Calculated properties

| crystal | space group | system | functional | remark | result |
|---|---|---|---|---|---|
| Sr3Rh2Cu | R-3c | neutral Cu self-interstitial (Cu_i), 24-atom host supercell | r²SCAN+SOC | - | DOS near EF (about ±0.4 eV) 0.553 states/eV per atom |
| La2Fe2GeSi | P4mm | neutral vacancy on the Ge sublattice (V_Ge), 24-atom host supercell | vdW-DF-C09 | - | DOS near EF (about ±0.4 eV) 1.063 states/eV per atom |
| Ag3Hg | Pm-3m | Al substituting for Hg, 1 in 8 | WC | - | DOS near EF (about ±0.4 eV) 0.270 states/eV per atom |
| SrLaAgZn | Pm | - | HSE06 | - | DOS near EF (about ±0.4 eV) 0.733 states/eV per atom; mixing enthalpy with respect to Amm2 Sr2AgZn and Amm2 La2AgZn 18.29 meV/atom |
| Ba2C2Br | C2/c | - | HSE06 | doubtful: the average over energy may be far from the value at the Fermi level itself, and can even change the other way | DOS near EF (about ±0.4 eV) 0.327 states/eV per atom |
| La4RhGa3 | Pmm2 | neutral vacancy on the Rh sublattice (V_Rh), 32-atom host supercell | r²SCAN | - | DOS near EF (about ±0.4 eV) 0.914 states/eV per atom |
| MnGa | R-3m | V substituting for Mn (site 1 of 3), 1 in 13 | r²SCAN | doubtful | DOS near EF (about ±0.4 eV) 0.571 states/eV per atom; spin polarisation near the Fermi level -40.56 %; total magnetization of the cell 35.25 μB; maximum atom-resolved spin moment 3.360 μB |
| Ti4MoC4N | R-3m | neutral H in an interstitial position (H_i), 40-atom host supercell | optB86b-vdW | - | DOS near EF (about ±0.4 eV) 0.296 states/eV per atom |
| Sc3Ru2Ir | P4/mmm | neutral antisite Ir on the Sc sublattice (Ir_Sc) (next to 8 Ru), 24-atom host supercell | TM | - | DOS near EF (about ±0.4 eV) 0.570 states/eV per atom |
| hexagonal WC | P-6m2 | Si incorporated on the C sublattice (Si_C), 5.56% Si doping | HSE06 | - | DOS near EF (about ±0.4 eV) 0.112 states/eV per atom |
| BaLa8Ir4 | C2/m | - | HSE06 | - | DOS near EF (about ±0.4 eV) 0.723 states/eV per atom |
| Co2PdAl3 | P4/mmm | - | SCAN | - | DOS near EF (about ±0.4 eV) 0.370 states/eV per atom |
| 4H-NbSe2 | P-6m2 | Cd incorporated on the Nb sublattice (Cd_Nb) (site 3 of 3), substituted fraction x = 1/12 | HSE06+D3(BJ) | - | DOS near EF (about ±0.4 eV) 0.541 states/eV per atom |
| Co8N | Fm-3m | P substituting for N, 1 in 4 | r²SCAN | - | DOS near EF (about ±0.4 eV) 0.874 states/eV per atom; spin polarisation near the Fermi level -67.45 %; total magnetization of the cell 54.17 μB; maximum atom-resolved spin moment 2.105 μB |
| Sc4ZnPt7 | P1 | close pair | r²SCAN+SOC | - | DOS near EF (about ±0.4 eV) 0.334 states/eV per atom |
| B2 IrAl | Pm-3m | - | TM | - | DOS near EF (about ±0.4 eV) 0.344 states/eV per atom |